Calculated properties

We ran DFT (r2SCAN) on the (11-20) surface of YAlInN3 (P3m1) (9.7 Å film) and found that its E<sub>surf</sub> is 1.6 J m-2.
We ran PET-MAD-S 1.6+D3(BJ) (machine-learned potential) on a (10-10)-oriented surface of Li<sub>2</sub>ZrF<sub>6</sub> (P-31m) (12.9 Å thick) and found that its E<sub>surf</sub> is 0.5 J m-2.
When the (100) surface of BaFe2PAs (I4mm) (7.7 Å film) is calculated with DFT (r2SCAN) (remark: doubtful: it includes the strain energy of another functional's geometry), the E<sub>surf</sub> is 1.5 J m-2.
When a (100)-oriented surface of HfSi<sub>2</sub> (Fddd) (6.3 Å thick) is calculated with DFT (PBE), the E<sub>surf</sub> is 2.0 J m-2.
We ran PW91 on a (0001)-oriented surface of β-Si<sub>3</sub>N<sub>4</sub> (4.4 Å thick) (remark: doubtful: it includes the strain energy of another functional's geometry) and found that its E<sub>surf</sub> is 2.9 J m-2. As measured, Si3N4 (phase not stated) has a mean surface energy of 1.8 J/m² (powder, clean, not oxidised).
When a (11-20)-oriented surface of hexagonal MoP (9.7 Å thick) is calculated with MACE-MPA-0 (machine-learned potential), the E<sub>surf</sub> is 2.2 J m-2.
When the (11-20) surface of MnFePtNi (R3m) (8.0 Å film) is calculated with DFT (PBEsol) (remark: not the ground state), the E<sub>surf</sub> is 2.3 J m-2.
We ran DFT (PBE) on a (101)-oriented surface of CuO (P4<sub>2</sub>/mmc) (7.6 Å thick) and found that its E<sub>surf</sub> is 0.7 J m-2.
We ran PET-OMat-S (machine-learned potential) on a (100)-oriented surface of Hf<sub>3</sub>Ge<sub>2</sub> (P4/mbm) (3.6 Å thick) and found that its E<sub>surf</sub> is 2.1 J m-2.
We ran DFT (PBEsol) on the (110) surface of ZrSnS4 (Imma) (5.1 Å film) (remark: doubtful: it includes the strain energy of another functional's geometry) and found that its E<sub>surf</sub> is 0.4 J m-2.
When the (001) surface of NiFe (P2/m) (6.2 Å film) is calculated with CHGNet 0.3.0 (machine-learned potential), the E<sub>surf</sub> is 1.2 J m-2.
When the (100) surface of RbO (Immm) (4.2 Å film) is calculated with DFT (r2SCAN), the E<sub>surf</sub> is 0.4 J m-2.
When a (110)-oriented surface of ordered RbBr<sub>0.5</sub>I<sub>0.5</sub> (P4/mmm) (7.1 Å thick) is calculated with SevenNet-l3i5 (machine-learned potential), the E<sub>surf</sub> is 0.1 J m-2.
When the (110) surface of LuAuSn (F-43m) (9.3 Å film) is calculated with DFT (PBEsol), the E<sub>surf</sub> is 1.4 J m-2.
When a (010)-oriented surface of BiSeCl (Pnma) (8.3 Å thick) is calculated with MACE-MPA-0 (machine-learned potential), the E<sub>surf</sub> is 0.3 J m-2.
We ran DFT (r2SCAN) on the (110) surface of LuNbO4 (I41/amd) (5.0 Å film) (remark: doubtful: it includes the strain energy of another functional's geometry) and found that its E<sub>surf</sub> is 0.9 J m-2.
We ran DFT (PBEsol) on the (110) surface of rock-salt SnSe (Fm-3m) (4.2 Å film) and found that its E<sub>surf</sub> is 0.2 J m-2.
We ran DFT (PBE) on a (001)-oriented surface of Mo<sub>2</sub>Fe (Fmmm) (6.4 Å thick) and found that its E<sub>surf</sub> is 2.9 J m-2.
When a (11-20)-oriented surface of ordered Ga<sub>0.5</sub>Al<sub>0.5</sub>Sb (R3m) (8.7 Å thick) is calculated with DFT (PBEsol), the E<sub>surf</sub> is 0.6 J m-2.
We ran DFT (PBE) on a (10-10)-oriented surface of ZrSiC<sub>2</sub> (P6<sub>3</sub>mc) (8.6 Å thick) (remark: doubtful: it includes the strain energy of another functional's geometry) and found that its E<sub>surf</sub> is 1.3 J m-2.
When a (11-20)-oriented surface of LiAlS<sub>2</sub> (P3m1) (9.4 Å thick) is calculated with DFT (PBE) (remark: doubtful: it includes the strain energy of another functional's geometry), the E<sub>surf</sub> is 0.3 J m-2.
We ran DFT (PBE) on a (11-20)-oriented surface of Ga<sub>2</sub>NP (R3m) (5.3 Å thick) and found that its E<sub>surf</sub> is 0.7 J m-2.
We ran PET-OMat-S (machine-learned potential) on a (11-20)-oriented surface of NiAl (R-3m) (8.1 Å thick) and found that its E<sub>surf</sub> is 1.6 J m-2.
We ran SevenNet-0 (machine-learned potential) on a (010)-oriented surface of ordered NbAs<sub>0.5</sub>P<sub>0.5</sub> (Imm2) (3.4 Å thick) and found that its E<sub>surf</sub> is 1.6 J m-2.